Calculated properties

Crystal & Space group & Case & Theory & Volume [A^3/atom] \\
\hline
C$_{4}$H$_{20}$Cl$_{6}$Ir$_{2}$O$_{6}$ & P$\bar{1}$ & -0.8% biaxial strain in the (001) plane & r2SCAN+D3(BJ)-ATM & 11 \\
B1 Mg2 N3 Zn1 & P6$_{3}$/mmc & -1.5% biaxial strain in the (0001) plane & r2SCAN & 12 \\